DFT results

Compound & Symmetry & System & Theory & Remark & Result \\
\hline
MnFe2Co & Pmm2 & (110) surface, 10.2 Å film & PBEsol & - & DOS within ~0.2 eV of EF 1.174 states/eV per atom; maximum local spin moment 3.372 Bohr magnetons \\
(010)-oriented Ca6PdAu5 surface & Cmmm & slab thickness = 22.6 Å & HSE06 & - & DOS within ~0.2 eV of EF 0.549 states/eV per atom \\
Co2Ni7 & P-31m & - & r2SCAN & - & DOS within ~0.2 eV of EF 0.994 states/eV per atom; near-EF spin polarization -70.64 %; maximum local spin moment 1.965 Bohr magnetons \\
BaMg & P4/mmm & - & rMS-RPBEl & - & DOS within ~0.2 eV of EF 0.867 states/eV per atom; average vF 4.935 10⁵ m/s \\
Y2PTe & R-3m & (11-20) surface, 8.1 Å film & PBEsol & - & DOS within ~0.2 eV of EF 0.479 states/eV per atom \\
(100)-oriented PtPd6Ag2 surface & C2/m & slab thickness = 16.6 Å & r2SCAN & - & DOS within ~0.2 eV of EF 1.341 states/eV per atom \\
Y3PSe2 & P-3m1 & - & r2SCAN & - & DOS within ~0.2 eV of EF 0.381 states/eV per atom \\
(100)-oriented SrRuSn3 surface & I4mm & slab thickness = 4.8 Å & TM & - & DOS within ~0.2 eV of EF 0.840 states/eV per atom \\
Fe2Pt5Ni3 & P4/mmm & (110) surface, 7.6 Å film & PBEsol & - & DOS within ~0.2 eV of EF 1.351 states/eV per atom; near-EF spin polarization -42.56 %; maximum local spin moment 3.168 Bohr magnetons \\
HgSb2 & I4_1/amd & - & r²SCAN+SOC & doubtful & DOS within ~0.2 eV of EF 0.356 states/eV per atom \\
(11-20)-oriented Cu3Sn surface & P6_3/mmc & slab thickness = 5.5 Å & PBEsol & - & DOS within ~0.2 eV of EF 0.373 states/eV per atom \\
MnP-type NiSi & Pnma & - & vdW-DF2 & - & DOS within ~0.2 eV of EF 0.337 states/eV per atom \\